Computed values

compound, theory, remark, smallest bond length between Ta of the adsorbate and N of the surface [Å], shortest bond from adsorbate Ta to surface Ta [Å], smallest bond length between N of the adsorbate and Ta of the surface [Å], smallest bond length between C of the adsorbate and Ta of the surface [Å], smallest bond length between H of the adsorbate and Ta of the surface [Å], max. Ta-N bond length (adsorbate) [Å]
Ta(N(CH3)2)4(NH3) adsorbed on N-terminated ε-TaN(10-11), rev-vdW-DF2, "some starts fell apart, so it may be short-lived", 2.11, 3.04, 2.27, 2.79, 2.17, 2.36